DFT results

amorphous SiO2 with 4.1 OH/nm², reaction O-[C4H12NSi]* + AlMe3 → O-AlMe2* + [C4H12NSi]Me (AlMe3 = trimethylaluminium) at a full inhibitor layer of bis(dimethylamino)dimethylsilane (bound by SiMe2(NMe2)2 + H* → SiC4H12N* + C2H7N; 2.1 per nm²), less one molecule per cell,, 1.45 nm² of surface per supercell
functional: r²SCAN+rVV10
remark: one patch of a glass that a learned potential made; the reference layer relaxed to a lower form; the slab has a lower form
reacting Si-C distance at the transition state: 2.19 Å
reacting Al-O distance at the transition state: 1.87 Å
reacting Si-O distance at the transition state: 2.01 Å
reacting Al-C distance at the transition state: 2.13 Å